Calculated properties

Q: What does PBEsol give for monoclinic Sc4Ni3In in No. 12?
A: The calculated energy gap is 0.00 eV.

Q: What does HSE06 give for the (010) surface plane of monoclinic Fe2Nb2O7 in No. 12 (slab thickness = 8.1 Å)?
A: The calculated energy gap is 2.88 eV.